Computed values

VZn6 (Fm-3m) / r²SCAN with spin–orbit coupling / net spin magnetization: 0.19 T
CeTbSe$_2$S (Cmcm) / r²SCAN+rVV10 / Tb–S nearest-neighbor distance: 2.69 Å / Ce–S nearest-neighbor distance: 2.82 Å / Tb–Se nearest-neighbor distance: 2.86 Å
C9H12N4O3 (P-1) / r²SCAN+rVV10 / valence-band separation E$_{v1}$ − E$_{v2}$: 0.21 eV
USc2Cs2Te6 (C2/m) / r²SCAN+rVV10 / effective mass of electrons: 7.00 m0
CaPd$_3$Pt$_2$ (P6/mmm) / r²SCAN / 4d-projected electron count per Pd site in the occupied bands: 9.3 / occupied Pd 4d band centre relative to E$_F$: -2.82 eV / 5d-projected electron count per Pt site in the occupied bands: 9.1 / occupied Pt 5d band centre relative to E$_F$: -2.64 eV
Sc$_3$Pd$_2$ (P4/mbm) / r²SCAN / 3d-projected electron count per Sc site in the occupied bands: 1.7 / occupied Sc 3d band centre relative to E$_F$: -1.92 eV / 4d-projected electron count per Pd site in the occupied bands: 9.3 / occupied Pd 4d band centre relative to E$_F$: -3.82 eV
Sc$_2$MnRh$_5$B$_2$ (P4/mbm) / r²SCAN / absorptive part ε$_2$ of the interband dielectric function averaged from 800 to 2500 nm: 30
BaCaSn2O6 (Pmn21) / HSE06 / computed band-gap energy: 3.35 eV
LaEuPd$_2$ (Amm2) / r²SCAN / La 5d projected DOS at the Fermi level (states/eV per La atom): 0.89 / La 4f projected DOS at the Fermi level (states/eV per La atom): 0.076 / Eu 5d projected DOS at the Fermi level (states/eV per Eu atom): 0.61 / Eu 4f projected DOS at the Fermi level (states/eV per Eu atom): 0.64 / Pd 4d projected DOS at the Fermi level (states/eV per Pd atom): 0.098
LaFeCoB2 (I-4m2) / r²SCAN / formation energy: -0.33 eV/atom
Nb$_2$FeP (P2$_1$/m) / r²SCAN / atomic volume: 14.7 Å3/atom
SbSeF (P3m1) / r²SCAN+rVV10 / atomic volume: 21.2 Å3/atom
K$_2$VBr$_2$Cl$_4$ (I4/m) / HSE06 / computed band-gap energy: 2.09 eV
Au2ZnSb (R-3m) / r²SCAN / computed band-gap energy: 0.00 eV
Ru2Rh5Pt5 (C2/m) / r²SCAN / principal component of the electric field gradient at the ruthenium site: -1.33 ×10²¹ V/m² / quadrupole asymmetry parameter for ruthenium: 0.87 / Ru quadrupolar coupling constant C$_Q$ (absolute value): 14.8 MHz / highest Ru NQR frequency: 3.99 MHz
SmCoGe$_2$ (Cmcm) / r²SCAN / absorptive part ε$_2$ of the interband dielectric function averaged from 800 to 2500 nm: 23
LiTaO3 (Pnma) / r²SCAN / electron density-of-states effective mass: 1.1 m0 / effective density of states at the conduction band edge at 300 K: 3e+19 cm^-3 / E$_{CB2}$ − E$_{CB1}$: 0.56 eV / effective hole mass: 3.0 m0 / hole density-of-states effective mass: 4.2 m0 / valence-band effective DOS at 300 K: 2.1e+20 cm^-3
ScNiPdPt (Pmmm) / r²SCAN / μ_Sc: -0.06 μ_B / μ_Ni: 0.54 μ_B / μ_Pd: 0.09 μ_B / μ_Pt: 0.09 μ_B
La$_4$Mg$_5$Ge$_6$ (Cmc2$_1$) / r²SCAN / ħω_p: 0.78 eV / square root of the mean-square Fermi velocity: 2.55 ×10⁵ m/s / product of resistivity and mean free path: 219 ×10⁻¹⁶ Ω m² / minimum unscreened plasma frequency: 0.59 eV / ħω_p (max): 1.02 eV / electrical resistivity times electron mean free path (ρ·λ) for transport along the best axis: 138 ×10⁻¹⁶ Ω m²
ordered In$_{0.875}$Al$_{0.125}$Sb (F$\bar{4}$3m) / r²SCAN+rVV10 / shear modulus μ: 23.4 GPa / Young's modulus: 60.3 GPa / transverse contraction ratio: 0.29 / theoretical density: 5.52 g/cm^3 / bulk modulus −V(∂P/∂V): 47.3 GPa / universal anisotropy index (5G_V/G$_R$ + K$_V$/K$_R$ − 6): 0.58
K$_4$PdAs$_2$S$_8$ (P$\bar{1}$) / r²SCAN+rVV10 / elastic stiffness C11: 38.2 GPa / elastic stiffness C12: 9.8 GPa / elastic stiffness C13: 7.3 GPa / elastic stiffness C22: 32.5 GPa / elastic stiffness C23: 15.4 GPa / elastic stiffness C33: 39.0 GPa
Na$_4$Sc$_3$AlS$_8$ (R$\bar{3}$m) / r²SCAN / electron density-of-states effective mass: 0.85 m0 / effective density of states at the conduction band edge at 300 K: 2e+19 cm^-3 / E$_{CB2}$ − E$_{CB1}$: 0.33 eV / effective hole mass: 0.78 m0 / hole density-of-states effective mass: 1.8 m0 / valence-band effective DOS at 300 K: 6.3e+19 cm^-3
K$_3$Tl$_3$MnBr$_8$ (R$\bar{3}$m) / r²SCAN+U+rVV10 / convex hull distance ΔE$_{hull}$: 41 meV/atom / theoretical density: 4.31 g/cm^3 / formation energy per atom including spin-orbit coupling: -1.356 eV/atom
Zr2Ni3Ge (P63/mmc) / r²SCAN / Ni–Ge nearest-neighbor distance: 2.46 Å / Zr–Ni nearest-neighbor distance: 2.78 Å